DFT results

optB88-vdW predicts that the (100) surface of Sc4AlN5 [C2/m] (4.5 Å film) has a vacuum work function of 3.29 eV.
PBEsol predicts that a (10-10) surface slab of CsY (about 8 Å thick, with Rb for the outermost Cs) has a vacuum work function of 2.34 eV.